DFT results

| Compound | Symmetry | System | Theory | Magnetic-ion share of the DMFT DOS at the gap edge where that share is smaller (0 if gapless or if a wide band sets the gap) [%] |
|---|---|---|---|---|
| triclinic ZnNi9O10 | P-1, #2 | double counting: following, bands: r2scan, kelvin: 600 | r2SCAN+DMFT at 600 K with no U on the anions | 0.00 |